DFT results

AlPSiS, neutral Si-on-Al antisite defect (SiAl) in a sheet, 48-atom supercell | DFT (PBEsol) (remark: doubtful) | net spin magnetic moment per cell: 0.456 μB | largest on-site spin moment: 0.014 μB
sillimanite (Al2SiO5) [Pnma], V substituting for Si, 1 in 4 | MS0 | net spin magnetic moment per cell: 0.998 μB | largest on-site spin moment: 0.953 μB
TiSi3C4 [P3m1], substitutional vanadium on the Ti site (site 1 of 2), doped with 12.5% vanadium | r2SCAN meta-GGA | net spin magnetic moment per cell: 1 μB | largest on-site spin moment: 0.315 μB
zinc gallium oxide (ZnGa2O4) [Imma], neutral Ga monovacancy (VGa) (4-fold site), 28-atom supercell | TASK | net spin magnetic moment per cell: 2.998 μB | largest on-site spin moment: 0.548 μB
zinc aluminum telluride (ZnAl2Te4) [P-42m], substitutional Ga on the Zn site (GaZn), 1 out of 4 | r2SCAN meta-GGA | net spin magnetic moment per cell: 0.926 μB | largest on-site spin moment: 0.212 μB
rocksalt GaN [Fm-3m], substitutional Mo on the Ga site (MoGa), 1 out of 27 | AM05 (remark: doubtful: the moment doesn't fit the electron count, so bands are partly filled on this k-mesh) | net spin magnetic moment per cell: 2.574 μB | largest on-site spin moment: 1.934 μB
AgCuCdSiS4 [I-4], substitutional Sb on the S site (SbS), 1 out of 16 | r2SCAN meta-GGA (remark: doubtful) | net spin magnetic moment per cell: 0.333 μB | largest on-site spin moment: 0.065 μB
ScBi2SbSe6, P substituting for Se (site 2 of 6) in a sheet, 1 in 24 | HISS (remark: doubtful) | net spin magnetic moment per cell: 1 μB
hafnium platinum aluminum antimonide (Hf2Pt2AlSb) [Fdd2], neutral Hf monovacancy (VHf), 24-atom supercell | r2SCAN+rVV10 (remark: doubtful: the moment doesn't fit the electron count, so bands are partly filled on this k-mesh) | net spin magnetic moment per cell: 1.006 μB | largest on-site spin moment: 0.075 μB
La3CrAlS7 [P63], neutral La interstitial, 24-atom cell | DFT (PBEsol) (remark: doubtful: the moment doesn't fit the electron count, so bands are partly filled on this k-mesh) | net spin magnetic moment per cell: 0.821 μB | largest on-site spin moment: 1.776 μB
ZnAlAsS [R3m], substitutional Cd on the Al site (CdAl), 1 out of 16 | DFT (PBEsol) (remark: doubtful) | net spin magnetic moment per cell: 0.421 μB | largest on-site spin moment: 0.037 μB
SnGe5Si8 [Cm], neutral Ge monovacancy (VGe) (next to 1 Ge, 1 Si and 2 Sn), 42-atom supercell | DFT-LDA (remark: doubtful) | net spin magnetic moment per cell: 0.492 μB | largest on-site spin moment: 0.074 μB
B-Gd2O3, substitutional Sc on the Gd site (ScGd) (site 1 of 3), doped with 16.7% scandium | DFT (PBEsol) | net spin magnetic moment per cell: 35 μB | largest on-site spin moment: 6.850 μB
KGeH3 [Pm], substitutional Sb on the Ge site (SbGe), 1 out of 6 | WC | net spin magnetic moment per cell: 1 μB | largest on-site spin moment: 0.394 μB
epsilon-VPO5 [Cc], substitutional Ge on the P site (Ge_P), 1 out of 4 | LAK | net spin magnetic moment per cell: 1 μB | largest on-site spin moment: 0.297 μB
CaSO4 [I4_1/a], neutral S monovacancy (VS), 24-atom supercell | PBEsol+SOC | net spin magnetic moment per cell: 2 μB | largest on-site spin moment: 0.468 μB | maximum absolute m_orb over all atomic sites: 0.007 μB
Bi2Sb4Se3Te6 [P3m1], substitutional Ti on the Bi site (TiBi) (next to 6 Te), 1 out of 6 | r2SCAN+rVV10 | net spin magnetic moment per cell: 0.999 μB | largest on-site spin moment: 0.936 μB
RbSnCl2I [P-1], neutral Cl monovacancy (VCl), 30-atom supercell | r2SCAN meta-GGA | net spin magnetic moment per cell: 1 μB | largest on-site spin moment: 0.185 μB
ordered CdS0.25Te0.75 [Pmm2], substitutional Sb on the Cd site (SbCd) (next to 4 Te), 1 out of 16 | HSE06 hybrid DFT (remark: doubtful) | net spin magnetic moment per cell: 1 μB
LiBC2O4F2 [Cmcm], substitutional Cl on the O site (ClO) (site 1 of 2), 1 out of 16 | r2SCAN meta-GGA | net spin magnetic moment per cell: 1 μB | largest on-site spin moment: 0.202 μB
barium indium tungsten oxide (Ba3In2WO9) [P-3m1], neutral Ba monovacancy (VBa) (site 2 of 2), 45-atom supercell | DFT (PBEsol) | net spin magnetic moment per cell: 2 μB | largest on-site spin moment: 0.270 μB
cooperite (PtS), substitutional vanadium on the Pt site, 1 out of 16 | TASK (remark: doubtful) | net spin magnetic moment per cell: 3 μB
rubidium copper chloride (RbCuCl3) [I4/mmm], neutral Cl-on-Cu antisite defect (ClCu) (4-fold site), 30-atom supercell | DFT-LDA | net spin magnetic moment per cell: 0.000 μB | largest on-site spin moment: 0.000 μB
lithium tantalum ruthenium silicide (LiTaRuSi) [F-43m], neutral Si-on-Ru antisite defect (SiRu), 32-atom supercell | DFT (PBEsol) (remark: doubtful) | net spin magnetic moment per cell: 0.190 μB | largest on-site spin moment: 0.019 μB
MnSb2S4 [P-1], N substituting for S (site 2 of 4), 1 in 16 | TM (remark: not the ground state) | net spin magnetic moment per cell: 19 μB | largest on-site spin moment: 4.290 μB
magnesium vanadium oxide (MgVO3) [Cmcm], substitutional P on the Mg site (P_Mg), 1 out of 6 | SOGGA | net spin magnetic moment per cell: 6.999 μB | largest on-site spin moment: 1.805 μB
In6N5As [P3m1], neutral In monovacancy (VIn) (site 6 of 6), 36-atom supercell | PBEsol+D3 (remark: doubtful: the moment doesn't fit the electron count, so bands are partly filled on this k-mesh) | net spin magnetic moment per cell: 1.422 μB | largest on-site spin moment: 0.491 μB
HgZn5S3Te3 [P3m1], substitutional In on the Zn site (InZn) (site 1 of 5), 1 out of 15 | r2SCAN meta-GGA | net spin magnetic moment per cell: 0.984 μB | largest on-site spin moment: 0.244 μB
Bi2CN17 [P1], middle pair | rVV10 | net spin magnetic moment per cell: 2 μB | largest on-site spin moment: 0.351 μB
ordered Zr0.25Ti0.75Se2, neutral Se monovacancy (VSe) (next to 2 Ti and 1 Zr) in a sheet, 36-atom supercell | SCAN+rVV10 (remark: doubtful: the moment doesn't fit the electron count, so bands are partly filled on this k-mesh) | net spin magnetic moment per cell: 1.006 μB | largest on-site spin moment: 0.265 μB
ordered KTa0.5Nb0.5O3 [Cm], substitutional Ti on the Nb site (TiNb), 1 out of 4 | r2SCAN+D3(BJ) (remark: doubtful: the moment doesn't fit the electron count, so bands are partly filled on this k-mesh) | net spin magnetic moment per cell: 0.653 μB | largest on-site spin moment: 0.063 μB
zincblende AlP, substitutional Te on the Al site (TeAl), doped with 3.7% tellurium | DFT (PBEsol) (remark: doubtful) | net spin magnetic moment per cell: 0.239 μB | largest on-site spin moment: 0.026 μB